First-principles data

Calculations on largely disordered Cu3Hf on amorphous ZrO2 with 4.5 O/nm² between them with DFT-r2SCAN (remark: a learned potential made the glass; this method failed its lab check) yield an effective work function of 3.871 eV. Calculations on CdRu on amorphous Al₂O₃ with DFT-r2SCAN (remark: a learned potential made the glass; this method failed a lab check: effective work function on HfO₂) yield an effective work function of 3.897 eV. With DFT-r2SCAN, we obtain for crystalline NbScC₂ on amorphous Al₂O₃, interfacial oxygen 4.5 nm⁻² (remark: a learned potential made the glass; this method failed its lab check) an effective work function of 3.631 eV. Calculations on Fe3Re on amorphous ZrO2 with DFT-r2SCAN (remark: a learned potential made the glass; this method failed a lab check: effective work function on HfO₂) yield an effective work function of 4.276 eV.